Compound, Space group, System, Functional, Remark, Log10 of the vacancies per host atom needed to trap half of the Br (100 °C), Log10 of the vacancies per host atom needed to trap half of the Br (400 °C), Log10 of the vacancies per host atom needed to trap half of the Br (800 °C)
elemental rhodium (Rh), Fm-3m, vacancy-trapped bromine, r2SCAN, "not checked against measurements; the small cell strains the interstitial, raising its energy", -82.5, -46.5, -29.9